DFT results

1. GaAl4N2Sb3 [I-4m2, no. 119]: PBEsol (remark: without LO-TO splitting) top optical phonon 529 cm-1
2. Sc2PS [P4/mmm, no. 123]: LDA (remark: doubtful) energy of mixing from ScS and ScP in the Fm-3m structure -47.42 meV/atom